{"formula": "HfTiN2", "sg": "P4/mmm", "case": "(110) surface, 8.7 Å film", "xc": "PBEsol", "remark": "doubtful: it includes the strain energy of another functional's geometry", "surface energy γ [J/m2]": 1.59}
{"formula": "K3NbO8", "sg": "I-42m", "case": "neutral K vacancy (8-fold site), 24-atom cell", "xc": "r²SCAN0", "calculated largest energy gap near the Fermi level [eV]": 3.966, "calculated electronic gap between occupied and empty levels [eV]": 0.000, "net spin magnetization integrated over the cell [μ_B]": 1, "largest on-site spin moment [μ_B]": 0.119}
{"formula": "Zr2CS MAX phase", "sg": "P63/mmc", "case": "Hf substituting for Zr, 6.25% Hf", "xc": "r2SCAN", "electronic DOS in a window of about ±0.4 eV centered on the Fermi energy [states/eV per atom]": 0.228}
{"formula": "(11-20) Ge3Si surface", "sg": "R3m, No. 160", "case": "9.8 Å film, hydrogen-capped", "xc": "HSE06@PBE", "IP [eV]": 4.73}